{"compound": "Al7Co3Ni4", "space_group": "Pm, No. 6", "system": "neutral Co on the Ni site (Co_Ni) (site 1 of 4), supercell size: 28 atoms", "method": "MS-B86bl", "remark": "doubtful: the cells may be in different spin or electronic states, so their differences needn't come from the stated change", "electronic DOS in a window of about ±0.4 eV centered on the Fermi energy [states/eV per atom]": 0.378}
{"compound": "ordered Hg0.5Zn0.5Se0.5Te0.5", "space_group": "P-4m2, No. 115", "system": "Li substitutional on Zn (Li_Zn) (next to 4 Se), 1/8 substitution", "method": "AM05", "computed largest energy gap near the Fermi level [eV]": 0.255, "computed occupied-unoccupied gap [eV]": 0.000}
{"compound": "V5Cr4Ni", "space_group": "P4/mmm", "system": "(110) surface, 6.1 Å film", "method": "HSEsol", "electron work function [eV]": 4.99}
{"compound": "Au3Ni4", "space_group": "I4/mmm, No. 139", "method": "vdW-DF2", "computed energy band gap [eV]": 0.00}